First-principles data

La2Ni2O7 (Fd-3m) by hybrid DFT (HSE06) => density 6.417 g/cm³, mean distance to the nearest neighbour 2.010 Å, lattice constant a 10.16 Å, mean distance from the La site to its 2 nearest neighbours 2.201 Å
RuPt2AgAu4 (R-3m) by GAM => net moment 0.30 μB/atom
Zr2TiGe (Cmcm) by AM05 => calculated band gap 0.00 eV
Fe2Ru9Zn (P4/mmm) by PET-OMat-S (machine-learned potential) => lowest optical phonon at the zone centre (negative if imaginary) 83.12 cm⁻¹
La5Ag4Sn (P4/mmm), [110], [001] shear strain component = +3.38% by DFT-LDA => density of states within about 0.2 eV of the Fermi level 1.082 states/eV per atom
Cs2InBiI6 (R-3) by TASK => hole mass (harmonic mean over directions) 0.149 m_e
Co2Pd2GaSb (P-6m2) by MACE-MPA-0 (machine-learned potential) => lowest optical phonon at the zone centre (negative if imaginary) 37.29 cm⁻¹
Pt2GeSi (Pmma) by DFT-LDA => density of states within about 0.2 eV of the Fermi level 0.169 states/eV per atom
rock-salt NaF (Fm-3m), +0.8% biaxial strain in the (001) plane by DFT (PBEsol) => hole mass (harmonic mean over directions) 2.358 m_e, energy relative to the unstrained cell 0.288 meV/atom, mean in-plane stress, positive in tension 0.890 GPa
FeBi2PbO6 (R3), R3 site ordering, fraction of unlike pairs = 29% by DFT (PBEsol) => net moment 0.20 μB/atom
MnCo2Ni (I-4m2) by DFT (PBEsol) => lowest optical phonon at the zone centre (negative if imaginary) 205.3 cm⁻¹
Ta4Fe5Ge (P4/mmm), constrained to the V4Fe5Ge lattice by DFT (PBEsol) => reflectance at 589 nm 57.13 %, refractive index at 589 nm 4.442, extinction coefficient at 589 nm 3.439, refractive index at 193 nm 2.320, extinction coefficient at 193 nm 2.911